Computed values

HSE run on nitrided SiO2 on the (0001) and (000-1) faces of 4H-SiC, C atom (bonded to 3 Si at 1.84 to 1.88 Å; 2.6 Å from the defect's centre; 1.0 Å into the 4H-SiC from the interface at the C face (000-1) of 4H-SiC) at interstitial H (charge 0; spin moment 1 μB; 1.0 Å into the amorphous SiO2 from the interface at the C face (000-1) of 4H-SiC) in a stack (remark: one small model of the interface; the H stays a proton, with its electrons on the stack's own atoms) finished: intrinsic-atomic-orbital (IAO) charge of C (ground state) = -0.82 e